{"formula": "PbZn3SeTe3", "sg": "Amm2", "xc": "LDA", "remark": "doubtful: it includes the strain energy of another functional's geometry", "E_form [eV per atom]": -0.23}
{"formula": "Ta-Ru-Rh-Al compound TaRu₂RhAl₂", "sg": "P4mm", "xc": "r²SCAN", "density [g/cm3]": 10.48, "mean NN distance [Å]": 2.615, "a-axis length [Å]": 3.085, "unit-cell parameter c [Å]": 8.991, "average distance from the Ta site to its 14 nearest neighbors [Å]": 2.852}